Calculated properties

clean Ru(0001) surface, N atom (in C2H5N; bonded to 2 C, and to 2 Ru of the surface) of the adsorbed product of the step NMe2* → MeN=CH2* + H* (earlier: NMe2 is adsorbed alone), areal coverage of 0.99 per square nanometer
functional: r²SCAN+rVV10
remark: the product may have lower forms
shortest bond length N-C: 1.44 Å
longest bond length N-C: 1.46 Å
bond length N-Ru (to the surface): 2.09 Å
height above the adsorbate-free surface's top heavy atom: 1.7 Å

self-trapped holes (a peroxide at charge +2) in amorphous In-Ga-Zn oxide (In:Ga:Zn = 1:2:1), on atoms within a few Å of an O site at the top of the valence band, originally bonded to Ga at 1.88 Å, Zn at 1.95 Å, Zn at 2.00 Å, Zn at 2.08 Å
functional: r2SCAN meta-GGA
remark: a learned potential made the glass; not checked against measurements, and a related check on crystals missed; a single hole may be bound too weakly; one site in one model; includes a lasting rearrangement of the glass; a lower form of another sort isn't counted; the holes would rather be in the valence band
effective correlation energy U: -0.48 eV

gas-phase reaction AlBrCl2 → AlBrCl + Cl
functional: ωB97M(2)//PBE0-D3(BJ)
remark: not checked against measurements
reaction enthalpy at 298 K: 476.7 kJ/mol

β-Si₃N₄(0001) passivated by 6.0 NH₂ and 6.0 NH per nm², etch step (*N)2(*NH)Si(NH2) + H2O(g) → (*N)(*NH)Si(NH2)(OH) + *NH (H2O breaking the Si-N back bond (to *N)), 1.50 nm² surface cell
functional: r²SCAN+rVV10
length of the new Si-O bond in the product: 1.64 Å
length of the new N-H bond in the product: 1.02 Å

CF3COOH adsorbed on amorphous SiO2 with 2.1 OSiMe3 and 2.1 OH per nm², coverage 0.69 per nm², intact
functional: r²SCAN+rVV10
remark: not checked against measurements; one small patch, and a learned potential made the glass; the surface is metastable, as it has a lower form; at best metastable, as a reacted form is lower in r2SCAN+rVV10
adsorption energy (negative if bound): -0.83 eV

gas-phase ligand exchange between RuF₅ and Si₂H₆ to form RuHF₄ and SiH₃SiH₂F
functional: r²SCAN-D4//ωB97X-D3(BJ)
remark: not checked against measurements
reaction enthalpy at 298 K: -176.9 kJ/mol

monoclinic niobium triselenide [P2₁/m], r2SCAN-relaxed structure, b < a < c
functional: LAK + Boltzmann transport with a constant mean free path
remark: the same calculation in r2SCAN missed its lab check; without dispersion, so weakly bound layers or chains may lie too far apart; so anisotropic that a polycrystal's value can lie far from the mean; numerically unsure, as it hardly conducts in one direction
ordinary weak-field Hall coefficient at 295 K (negative if electron-like) (averaged over directions): -62.6 ×10⁻¹⁰ m³/C

one substitutional oxygen atom on the titanium sublattice 2.8 Å beneath the Si/Ti-terminated (131) facet of TiSi₂ in the C54 structure, lattice parameters a < b < c, O moves off the lattice site on relaxation
functional: RPBE on rescaled rev-vdW-DF2 geometries
remark: the same calculation in rev-vdW-DF2 missed its lab check on pure metals
substitution energy (O taken from gaseous H2O minus H2, Ti returned to solid Ti): 3.61 eV
segregation energy (from the like site 4.6 Å deep, negative if this site is favored): -0.10 eV

gas-phase reaction Ru(EtCp)(dmpd) → Ru(EtCp) + dmpd, dmpd: 2,4-dimethylpentadienyl
functional: a collision-limit estimate on CCSD(T)//PBE0-D3(BJ) with Lindemann falloff
remark: not checked against measurements
log10 of an upper bound on the rate constant in s⁻¹ (300 °C, in 100 Pa of N2): -27.5

an isolated pair of neutral N and Re atoms, lowest electronic state found
functional: scalar-relativistic r²SCAN
highest occupied orbital energy (1.1 Å apart): -3.88 eV
highest occupied orbital energy (1.2 Å apart): -3.82 eV
highest occupied orbital energy (1.3 Å apart): -5.40 eV
highest occupied orbital energy (1.4 Å apart): -5.64 eV
highest occupied orbital energy (1.5 Å apart): -5.83 eV

interstitial O in a stack of monoclinic HfO2(010) between Mo(110) electrodes, 1.5 Å from the electrode's outer plane at interface 1, 9.4×10¹³ per cm²
functional: HSE06 hybrid DFT
remark: one site in one model; only its sign was checked against measurements
shift of the electron barrier (positive if the effective work function rises): 0.06 eV

Ti5Si3 [P63/mcm], Ta migration by the vacancy mechanism, on Ti's site, paired with a vacancy of Ti
functional: r2SCAN meta-GGA
magnetic moment of Ta (in the lowest state): 0.0 μB
relaxation volume (in the lowest state): -5.9 Å³
shortest Ta-Si distance (in the lowest state): 2.58 Å
shortest Ta-Ti distance (in the lowest state): 3.08 Å

NaTl-type lithium aluminide
functional: r2SCAN meta-GGA
remark: not checked against measurements
electron-phonon coupling constant λ: 0.224
transport electron-phonon coupling constant λ_tr: 0.253
logarithmic average phonon energy ω_log: 21.4 meV

NH₃ adsorbed on the W (110) facet
functional: rev-vdW-DF2
shortest bond from adsorbate N to surface W: 2.28 Å
longest N-H bond length within the adsorbate: 1.03 Å

otherwise H-covered Si(001)-2×1 with rebonded SB steps, reaction H2O(g) → OH* + H* (dissociative adsorption) at the two atoms of the upper terrace's last dimer (bare Si and bare Si), 4.73 nm² cell
functional: HSE06-D3(BJ)//r²SCAN+rVV10 with a ωB97M-V cluster correction
remark: r2SCAN+rVV10 missed its lab check on barriers
activation barrier (from the adsorbed state): 0.29 eV
transition-state energy (relative to the separated reactants): -0.43 eV
reverse barrier: 2.36 eV

fluorinated monoclinic HfO₂(1̄11) surface at a F coverage of 18.3 nm⁻², ligand transfer F* + Ga(NMe2)3 → NMe2* + GaF(NMe2)2, which hands NMe2 to a top Hf atom (originally bonded to 5 F and 3 O), 1.31 nm² surface cell
functional: r²SCAN+rVV10
remark: the starting site has a lower form; the surface is metastable, as it has a lower form
N-Hf distance at the transition state (a bond that the reaction forms): 2.02 Å
Ga-F distance at the transition state (a bond that the reaction forms): 1.90 Å
Ga-N distance at the transition state (a bond that the reaction breaks): 2.87 Å
F-Hf distance at the transition state (a bond that the reaction breaks): 2.06 Å
lower bound on the transition state's imaginary frequency: 63 cm-1

a-Al₂O₃ functionalized with OH at 7.2 groups/nm², surface O atom (bonded to H and Al, and to Mo of the adsorbate; 0.5 Å below the adsorbate-free surface's top heavy atom) beside intact adsorbed MoOCl4, areal coverage of 0.90 per square nanometer
functional: r²SCAN on r²SCAN+rVV10 geometries
remark: one small patch, and a learned potential made the glass; the surface is metastable, as it has a lower form
Bader charge of O (ground state): -1.39 e
Bader charge of O (with the core hole, counting its charge): -1.04 e

aqueous reaction HF + H10Si5 (SMILES [SiH2]1[SiH2][SiH2][SiH2][SiH2]1) → SiH2F(SiH2SiH2SiH2SiH3), 1 M undissociated species in pure water, implicit solvent only
functional: PBE0-D3(BJ)/SMD//B3LYP-D4
remark: checked against only a few measurements; the continuum hydrates HF too weakly
Gibbs energy of reaction at 25 °C: -63.6 kJ/mol

WC [P-6m2], free-standing 2.98 nm thick (0001) film, 21 atomic layers, both faces W-terminated, 300 K, current along [11-20]
functional: PBEsol on rescaled r²SCAN geometries
remark: not checked against measurements
ballistic conductance per width (Fermi level shifted by -0.2 eV): 16.5 G₀/nm
ballistic conductance per width (Fermi level shifted by -0.1 eV): 15.2 G₀/nm
ballistic conductance per width (Fermi level shifted by +0.1 eV): 11.5 G₀/nm
ballistic conductance per width (Fermi level shifted by +0.2 eV): 10.3 G₀/nm

amorphous In-Ga-Zn oxide (In:Ga:Zn = 2:2:1), In atom (bonded to 5 O; 3.30 Å from the defect) at interstitial H (charge -1; as H on metal; nearest metals Ga at 1.8 Å, In at 1.9 Å, Ga at 2.8 Å, In at 3.1 Å and In at 3.3 Å)
functional: r2SCAN meta-GGA
remark: not checked against measurements; a learned potential made the glass; usually not the lowest form at this charge; without the cell's charged background, about 0.2 eV higher per unit of positive charge; with the core hole its sign may differ
initial-state In 1s binding-energy shift (relative to its element's mean in the defect-free film): 0.33 eV
initial-state In 1s binding-energy shift (relative to the same atom without the defect): -0.05 eV

amorphous InGaZnO4 (cooled at 270 K/ps), O atom (bonded to 2 Ga and 1 Zn at 1.84 to 1.92 Å), defect-free, quenched sample 7
functional: r2SCAN meta-GGA
remark: such values missed their lab check; a learned potential made the glass; the sign means little, as η is near 1
quadrupole coupling C_Q of ¹⁷O: 4.44 MHz
field-gradient asymmetry η: 0.91

substitutional B at the Al site 2.1 Å below the Al/Ni-terminated NiAl(110) surface
functional: r²SCAN+rVV10 on rescaled rev-vdW-DF2 geometries
remark: the same calculation in rev-vdW-DF2 missed its lab check on pure metals
substitution energy (B taken from gaseous BH3 minus 3/2 H2, Al returned to solid Al): 0.90 eV
segregation energy (from the like site 4.2 Å deep, negative if this site is favored): -0.35 eV

isolated neutral Rb–Re atom pair, lowest state found, referenced to the free atoms
functional: scalar-relativistic ωB97M-V
remark: not checked against measurements
interaction energy (0.8 Å apart): 584.4 eV
interaction energy (0.9 Å apart): 363.2 eV
interaction energy (1 Å apart): 230.1 eV

NH adsorbate on Mo₃Si(110), Si-terminated
functional: RPBE//rev-vdW-DF2
remark: the same calculation in rev-vdW-DF2 missed its lab check
formation energy (against NH3(g) and H2(g)): 0.12 eV